| Formula | Space group | Case | Functional | Remark | Result | experiment |
|---|---|---|---|---|---|---|
| CuPN2 | I-42d | Pt substituting for P, 10% Pt | r²SCAN | - | unit cell dimension a 4.465 Å; cell parameter along the c axis 7.912 Å; average distance from the dopant site to its 4 nearest neighbors 2.020 Å; ΔV/V (per-atom volumes) 3.038 % | - |
| Sc2ZrAlSi | No. 123 | - | r²SCAN | - | unit cell dimension a 4.912 Å; cell parameter along the c axis 4.977 Å; density 3.266 g/cc; mean NN distance 2.666 Å; mean Si–neighbor distance (6 nearest neighbors) 2.467 Å | - |
| Fe8Zn | No. 139 | - | PBEsol | - | unit cell dimension a 8.428 Å; cell parameter along the c axis 2.823 Å | - |
| Zr5Sb4 | No. 193 | Hf dopant on a Zr site (Hf_Zr) (7-fold site), 10% Hf-doped | r²SCAN | - | unit cell dimension a 8.810 Å; cell parameter along the c axis 5.954 Å; average distance from the dopant site to its 7 nearest neighbors 3.002 Å; ΔV/V (per-atom volumes) -0.350 % | - |
| Sc3Ga | No. 221 | - | r²SCAN | - | unit cell dimension a 4.376 Å | - |
| IrCuAl2 | No. 67 | Sb dopant on an Ir site (Sb_Ir), site fraction 1/8 | r²SCAN | - | unit cell dimension a 5.216 Å; lattice parameter b 7.908 Å; cell parameter along the c axis 5.353 Å; average distance from the dopant site to its 14 nearest neighbors 2.909 Å; ΔV/V (per-atom volumes) 3.809 % | - |
| potassium tantalum oxide (KTaO3) | No. 148 | - | HSE06 | - | unit cell dimension a 5.437 Å; cell parameter along the c axis 17.98 Å; density 5.803 g/cc; mean NN distance 2.077 Å; closest atom–atom distance 1.934 Å | KTaO3 (cubic perovskite, Pm-3m): density 7.022 g/cm³ (calculated from crystal structure) |
| UCu2As2 | No. 164 | P dopant on an As site (P_As), site fraction 1/18 | PBEsol | - | unit cell dimension a 3.993 Å; cell parameter along the c axis 6.463 Å; average distance from the dopant site to its 4 nearest neighbors 2.323 Å; ΔV/V (per-atom volumes) -0.566 % | - |
| InGaS3 | No. 169 | Nb dopant on an In site (Nb_In), site fraction 1/6 | HSE06 | - | unit cell dimension a 6.811 Å; cell parameter along the c axis 18.16 Å; average distance from the dopant site to its 5 nearest neighbors 2.497 Å; ΔV/V (per-atom volumes) 0.294 % | - |
| FeRh5Pt4 | No. 123 | Ni dopant on a Pt site (Ni_Pt) (site 2 of 2), 25% Ni-doped | PBEsol | not the ground state | unit cell dimension a 2.691 Å; cell parameter along the c axis 18.55 Å; average distance from the dopant site to its 12 nearest neighbors 2.587 Å; ΔV/V (per-atom volumes) -3.272 % | - |
| Zn8S5Se3 | No. 25 | - | r²SCAN | - | unit cell dimension a 3.883 Å; lattice parameter b 15.56 Å; cell parameter along the c axis 5.483 Å | - |
| Ge2BiTaO6 | No. 1 | - | rev-vdW-DF2 | doubtful: the cells may differ in a second way, such as a distortion that only some of them made, so their differences needn't come from the stated change | unit cell dimension a 5.468 Å; lattice parameter b 5.501 Å; cell parameter along the c axis 8.047 Å; density 6.291 g/cc | - |
| Ca2LaRuO6 | No. 7 | S dopant on an O site (S_O) (site 4 of 6), site fraction 1/24 | r²SCAN | not the ground state | unit cell dimension a 5.628 Å; lattice parameter b 5.950 Å; cell parameter along the c axis 9.887 Å; average distance from the dopant atom to the nearest neighboring atom 2.289 Å; ΔV/V (per-atom volumes) 2.613 % | - |
| Y4PtAl3 | Pmm2 | Cu substituting for Pt, 1 in 4 | r²SCAN | - | unit cell dimension a 3.876 Å; lattice parameter b 4.405 Å; cell parameter along the c axis 11.32 Å; average distance from the dopant site to its 9 nearest neighbors 2.984 Å; ΔV/V (per-atom volumes) -0.031 % | - |
| Zr2AuZn | No. 139 | - | r²SCAN | - | unit cell dimension a 4.274 Å; cell parameter along the c axis 8.270 Å | - |
| ScFeAl5 | No. 123 | - | r²SCAN | - | unit cell dimension a 4.119 Å; cell parameter along the c axis 6.625 Å | - |
| KH2NiPO5 | Pmn21 | - | HSE06 | - | unit cell dimension a 5.562 Å; lattice parameter b 8.286 Å; cell parameter along the c axis 4.735 Å; density 3.208 g/cc; mean NN distance 1.530 Å; closest atom–atom distance 0.974 Å | - |
| Hg8SeTe7 | No. 111 | Ga dopant on a Hg site (Ga_Hg) (next to 1 Se and 3 Te), 6.25% Ga-doped | r²SCAN | - | unit cell dimension a 6.532 Å; cell parameter along the c axis 12.98 Å; average distance from the dopant site to its 4 nearest neighbors 2.640 Å; ΔV/V (per-atom volumes) -0.298 % | - |
| CaNiO3 | No. 167 | Y dopant on a Ca site (Y_Ca), site fraction 1/8 | r²SCAN | - | unit cell dimension a 5.300 Å; cell parameter along the c axis 12.40 Å; average distance from the dopant site to its 3 nearest neighbors 2.261 Å; ΔV/V (per-atom volumes) 0.172 % | - |
| MgZn5S5Te | No. 156 | - | r²SCAN | - | unit cell dimension a 3.928 Å; cell parameter along the c axis 19.33 Å | - |
| BaPd2Al | No. 59 | - | PBEsol | - | unit cell dimension a 4.320 Å; lattice parameter b 6.959 Å; cell parameter along the c axis 6.196 Å; density 6.723 g/cc; mean NN distance 2.746 Å; closest atom–atom distance 2.554 Å | - |
| Mg2Y3Au3In | No. 8 | Hg dopant on an Au site (Hg_Au) (next to 2 In, 4 Mg and 3 Y), site fraction 1/9 | r²SCAN | - | unit cell dimension a 7.682 Å; lattice parameter b 13.19 Å; cell parameter along the c axis 4.056 Å; average distance from the dopant site to its 9 nearest neighbors 2.949 Å; ΔV/V (per-atom volumes) 0.726 % | - |
| Hf4Pd | No. 139 | Zr dopant on a Hf site (Zr_Hf) (13-fold site), site fraction 1/20 | r²SCAN | - | unit cell dimension a 3.205 Å; cell parameter along the c axis 20.04 Å; average distance from the dopant site to its 13 nearest neighbors 3.110 Å; ΔV/V (per-atom volumes) 0.190 % | - |
| CaTi4O8 | No. 166 | - | r²SCAN | - | unit cell dimension a 5.892 Å; cell parameter along the c axis 16.83 Å | - |